DD-PBE0 on HSE06 geometries gives the O–Si complex (OP–SiGa) in zinc blende GaP [F-43m, No. 216] (charge +1, spin 1/2, about Cs symmetry, nucleus: P with 4 Ga at 2.33 to 2.37 Å, 2.33 Å from the atom with the most spin, mean of 2 alike) (remark: this charge is never the stable one; the isotropic part lacks core polarization) a ³¹P isotropic hyperfine interaction a_iso of 43.2 MHz and an anisotropic part of the ³¹P hyperfine tensor, (A∥ − a_iso)/2 of 10.6 MHz.

hybrid DFT (HSE06) gives the C–C complex (CP–CP) in zinc blende InP (charge +1, spin 1/2, about Cs symmetry, nucleus: P with 4 In at 2.54 to 2.60 Å, 2.56 Å from the atom with the most spin, mean of 2 alike) (remark: this charge is never the stable one; the isotropic part lacks core polarization) a ³¹P isotropic hyperfine interaction a_iso of 71.6 MHz and an anisotropic part of the ³¹P hyperfine tensor, (A∥ − a_iso)/2 of 15.1 MHz.